formula  space group  system  functional  remark  maximum zone-center phonon frequency (no LO-TO splitting) [cm⁻¹]
MoPd6Au2  C2/m, monoclinic  -  MACE-MPA-0 (machine-learned potential)  without LO-TO splitting  176
NaAlSi  P4/nmm  +2% biaxial strain in the (001) plane  PET-OMat-S (machine-learned potential)  without LO-TO splitting  368
BaMnBi2O8  C2/m, monoclinic  -  MACE-MPA-0 (machine-learned potential)  without LO-TO splitting  598
Hg7Se5Te2  R3m  -  Stillinger-Weber (force field)  without LO-TO splitting  212
LiLuNiSi  F-43m, cubic  -  PBEsol  without LO-TO splitting  425
ScZr4Tl5  P4/mmm  -  PET-OMat-S (machine-learned potential)  without LO-TO splitting  169
Ti2Ni4CdGa  P4/mmm, tetragonal  at the lattice parameters of Ti2Ni4InGa  r2SCAN  without LO-TO splitting  265
GeSi8C  R3m, rhombohedral  -  PET-OMat-S (machine-learned potential)  without LO-TO splitting  730
ordered Rb1.5Na0.5AgBi  Pm, monoclinic  -  r2SCAN  without LO-TO splitting  168
Ru9Pt  P-6m2  -  SevenNet-0 (machine-learned potential)  without LO-TO splitting  240
Li3Nb2S11  C2/c  -  PET-OMAD-S (machine-learned potential)  without LO-TO splitting  517
HfMnAuRh  F-43m, cubic  -  PET-OMat-S (machine-learned potential)  without LO-TO splitting  166
ZrHf2SiC4  R3m  -  PET-OMat-S (machine-learned potential)  without LO-TO splitting  677
PbHg2MgTe4  R3m, rhombohedral  -  PET-OMAD-S+D3(BJ) (machine-learned potential)  without LO-TO splitting  263
CsAuZnSe2  Cmme, orthorhombic  -  MACE-MPA-0 (machine-learned potential)  without LO-TO splitting  216
PdNiCuIn  Pmmm, orthorhombic  -  LDA  without LO-TO splitting  242
Sr2In2Bi  Cmmm, orthorhombic  -  PBEsol  without LO-TO splitting  171
YBiO2Te  P21/m, monoclinic  -  MACE-MPA-0 (machine-learned potential)  without LO-TO splitting  447
ordered PbHgS0.5Te1.5  P3m1, trigonal  -  PBEsol  without LO-TO splitting  162
Rb2SnH5F  I4mm, tetragonal  -  PET-MAD-S 1.6 (machine-learned potential)  without LO-TO splitting  1612
V2GaSi  P63/mmc, hexagonal  -  HSE06  without LO-TO splitting  484
Au8Ag3  C2/m  -  PBEsol  without LO-TO splitting  156
Hf4Ni3Au  Pm, monoclinic  -  SevenNet-l3i5 (machine-learned potential)  without LO-TO splitting  194
W6Ni7  R-3m  -  MEAM (force field)  without LO-TO splitting  1623